HfO2 [Pca21], C on O's site next to a vacancy of O, charge +1, spin 1/2, on the O site with 4 Hf at a mean 2.18 Å and the O site with 4 Hf at a mean 2.18 Å, about C1 symmetry, nucleus: Hf with 6 O at 1.99 to 2.84 Å and 1 C at 2.15 Å, 2.15 Å from the atom with the most spin by HSE06 (remark: this charge is never the stable one; the electron may be partly the host's own; the isotropic part lacks core polarization) => ¹⁷⁷Hf isotropic hyperfine parameter a_iso -14.5 MHz, ¹⁷⁷Hf anisotropic hyperfine parameter b (A∥ = a + 2b) -0.72 MHz